Computed values

- TaNbPdS6 (space group Cm, #8): r2SCAN+rVV10 ΔE_f -1.05 eV/atom
- Ti2Co (space group I4/mcm, #140): MS-B86bl ΔE_f -0.27 eV/atom
- Hg4SnSe2Te3 (space group R-3m, #166): optPBE-vdW ΔE_f -0.09 eV/atom
- BaAuN (space group C2/c): DFT (PBEsol) ΔE_f -0.41 eV/atom